Simulation summary

With HISS, we obtain for O-vacancy defect in low-density a-InGaZnO4 (5.53 g cm⁻³) (sample #8 (168 atoms), Fermi level at the CBM, relative to ½O2) (remark: a learned potential made the glass; not checked against measurements) an E_f at the most stable site (q = +2) of 3.76 eV and an E_f at the most stable site (q = 0) of 2.97 eV.

With r2SCAN, we obtain for missing oxygen atom in amorphous In-Ga-Zn oxide with In, Ga and Zn in the atomic ratio 2:3:1 (sample #8 (174 atoms), Fermi level at the CBM, relative to ½O2) (remark: a learned potential made the glass; not checked against measurements; corrected for the glass's own relaxation) an E_f at the most stable site (q = +2) of 2.03 eV.

Calculations on missing oxygen atom in amorphous In-Ga-Zn oxide with In, Ga and Zn in the atomic ratio 1:1:2 (sample #8 (162 atoms), Fermi level at the CBM, relative to ½O2) with DD-PBE0 (remark: a learned potential made the glass; not checked against measurements) yield an E_f at the most stable site (q = +2) of 3.35 eV and an E_f at the most stable site (q = 0) of 2.53 eV.

Calculations on interstitial H in amorphous In-Ga-Zn oxide (In:Ga:Zn = 2:1:2) (161-atom sample no. 6, Fermi level at the conduction band minimum, against ½H2) with DD-PBE0 (remark: a learned potential made the glass; not checked against measurements) yield an E_f at the most stable site (q = +1) of -0.84 eV, a formation energy E_f at the most favorable site for charge -1, with the -1 state restricted to the hydride of 0.59 eV and a formation energy E_f at the most favorable site for OH with two neighboring trapped electrons at charge -1 of -0.59 eV.

Calculations on interstitial H in amorphous Ga-Zn oxide (Ga:Zn = 1:1) (162-atom sample no. 6, Fermi level at the conduction band minimum, against ½H2) with DD-PBE0 (remark: a learned potential made the glass; not checked against measurements) yield an E_f at the most stable site (q = +1) of 0.07 eV and a formation energy E_f at the most favorable site for charge -1, with the -1 state restricted to the hydride of -0.09 eV.

With HSE06 (relaxed in HSE06), we obtain for oxygen vacancy in amorphous mixed In–Ga oxide, metal ratio In:Ga = 2:1 (sample #3 (180 atoms), Fermi level at the CBM, relative to ½O2) (remark: a learned potential made the glass; not checked against measurements) an E_f at the most stable site (q = +2) of 1.17 eV and an E_f at the most stable site (q = 0) of 1.85 eV.

With HISS, we obtain for oxygen vacancy in amorphous mixed Ga–Zn oxide, metal ratio Ga:Zn = 2:1 (sample #8 (168 atoms), Fermi level at the CBM, relative to ½O2) (remark: a learned potential made the glass; not checked against measurements; corrected for the glass's own relaxation) an E_f at the most stable site (q = +2) of 4.66 eV.

Calculations on an O vacancy in amorphous In-Zn oxide (In:Zn = 5:1) (174-atom sample no. 6, Fermi level at the conduction band minimum, against ½O2) with HSE06 (remark: a learned potential made the glass; not checked against measurements) yield an E_f at the most stable site (q = +2) of 1.26 eV and an E_f at the most stable site (q = 0) of 2.80 eV.

Calculations on oxygen vacancy in amorphous mixed In–Ga oxide, metal ratio In:Ga = 1:1 (sample #1 (180 atoms), Fermi level at the CBM, relative to ½O2) with HSE06 (remark: a learned potential made the glass; not checked against measurements; corrected for the glass's own relaxation) yield an E_f at the most stable site (q = +2) of 1.69 eV.

Calculations on missing oxygen atom in amorphous In-Ga-Zn oxide with In, Ga and Zn in the atomic ratio 3:2:1 (sample mean, EF at the conduction-band edge, referenced to ½O2) with HSE06 (relaxed in HSE06) (remark: a learned potential made the glass; not checked against measurements) yield an E_f at the most stable site (q = +2) of 2.01 eV and an E_f at the most stable site (q = 0) of 2.31 eV.

With r2SCAN, we obtain for oxygen vacancy in amorphous mixed In–Zn oxide, metal ratio In:Zn = 1:2 (sample #5 (156 atoms), Fermi level at the CBM, relative to ½O2) (remark: a learned potential made the glass; not checked against measurements; the neutral vacancy may ionise in a larger cell) an E_f at the most stable site (q = 0) of 2.49 eV.

Calculations on missing oxygen atom in amorphous In-Ga-Zn oxide with In, Ga and Zn in the atomic ratio 3:1:1 (sample #7 (168 atoms), Fermi level at the CBM, relative to ½O2) with HISS (remark: a learned potential made the glass; not checked against measurements) yield an E_f at the most stable site (q = +2) of 2.39 eV and an E_f at the most stable site (q = 0) of 2.66 eV.

With HSE06 (relaxed in HSE06), we obtain for interstitial H in non-crystalline In2O3 (sample #2 (180 atoms), Fermi level at the CBM, relative to ½H2) (remark: a learned potential made the glass; not checked against measurements) an E_f at the most stable site (q = +1) of -1.78 eV and a formation energy E_f at the most favorable site for charge -1, with the -1 state restricted to the hydride of 1.07 eV.

With r2SCAN, we obtain for H_i in a-In-Ga-Zn-O (In:Ga:Zn = 3:1:2) (sample #1 (168 atoms), Fermi level at the CBM, relative to ½H2) (remark: a learned potential made the glass; not checked against measurements) an E_f at the most stable site (q = +1) of -1.55 eV, a formation energy E_f at the most favorable site for charge -1, with the -1 state restricted to the hydride of 1.10 eV and a formation energy E_f at the most favorable site for OH with two neighboring trapped electrons at charge -1 of 0.86 eV.

Calculations on missing oxygen atom in amorphous In-Ga-Zn oxide with In, Ga and Zn in the atomic ratio 1:2:1 (sample #2 (171 atoms), Fermi level at the CBM, relative to ½O2) with HSE06 (remark: a learned potential made the glass; not checked against measurements; corrected for the glass's own relaxation) yield an E_f at the most stable site (q = +2) of 2.08 eV.

Calculations on H_i in a-In-Ga-Zn-O (In:Ga:Zn = 2:1:3) (sample #4 (162 atoms), Fermi level at the CBM, relative to ½H2) with HSE06 (remark: a learned potential made the glass; not checked against measurements; the trap may ionise in a larger cell) yield a formation energy E_f at the most favorable site for OH with two neighboring trapped electrons at charge -1 of 0.10 eV.

With r2SCAN, we obtain for interstitial H in amorphous In-Ga-Zn oxide (In:Ga:Zn = 10:1:1) (177-atom sample no. 3, Fermi level at the conduction band minimum, against ½H2) (remark: a learned potential made the glass; not checked against measurements) an E_f at the most stable site (q = +1) of -1.75 eV and a formation energy E_f at the most favorable site for charge -1, with the -1 state restricted to the hydride of 0.91 eV.

Calculations on interstitial H in amorphous In-Ga-Zn oxide (In:Ga:Zn = 1:4:1) (174-atom sample no. 7, Fermi level at the conduction band minimum, against ½H2) with DD-PBE0 (remark: a learned potential made the glass; not checked against measurements) yield an E_f at the most stable site (q = +1) of -0.23 eV and a formation energy E_f at the most favorable site for charge -1, with the -1 state restricted to the hydride of -0.44 eV.

Calculations on H_i in a-In-Ga-Zn-O (In:Ga:Zn = 1:3:6) (sample #3 (154 atoms), Fermi level at the CBM, relative to ½H2) with HSE06 (remark: a learned potential made the glass; not checked against measurements) yield an E_f at the most stable site (q = +1) of -0.70 eV, a formation energy E_f at the most favorable site for charge -1, with the -1 state restricted to the hydride of 0.41 eV and a formation energy E_f at the most favorable site for OH with two neighboring trapped electrons at charge -1 of 0.47 eV.

Calculations on an O vacancy in amorphous In-Ga oxide (In:Ga = 3:1) (180-atom sample no. 6, Fermi level at the conduction band minimum, against ½O2) with DD-PBE0 (remark: a learned potential made the glass; not checked against measurements) yield an E_f at the most stable site (q = +2) of 2.14 eV and an E_f at the most stable site (q = 0) of 2.21 eV.

With HSE06, we obtain for an O vacancy in amorphous In-Ga-Zn oxide (In:Ga:Zn = 2:1:1) (171-atom sample no. 7, Fermi level at the conduction band minimum, against ½O2) (remark: a learned potential made the glass; not checked against measurements) an E_f at the most stable site (q = +2) of 1.63 eV and an E_f at the most stable site (q = 0) of 2.18 eV.

With HISS, we obtain for H_i in a-In-Ga-Zn-O (In:Ga:Zn = 4:2:3) (sample #6 (168 atoms), Fermi level at the CBM, relative to ½H2) (remark: a learned potential made the glass; not checked against measurements; includes a lasting rearrangement of the glass) a formation energy E_f at the most favorable site for OH with two neighboring trapped electrons at charge -1 of -0.01 eV.

With HISS, we obtain for H interstitial in amorphous In-Zn-O (In:Zn = 1:1) (sample #3 (162 atoms), Fermi level at the CBM, relative to ½H2) (remark: a learned potential made the glass; not checked against measurements; includes a lasting rearrangement of the glass) a formation energy E_f at the most favorable site for OH with two neighboring trapped electrons at charge -1 of 0.48 eV.

Calculations on oxygen vacancy in amorphous mixed In–Zn oxide, metal ratio In:Zn = 1:5 (sample #1 (150 atoms), Fermi level at the CBM, relative to ½O2) with r2SCAN (remark: a learned potential made the glass; not checked against measurements) yield an E_f at the most stable site (q = 0) of 2.46 eV.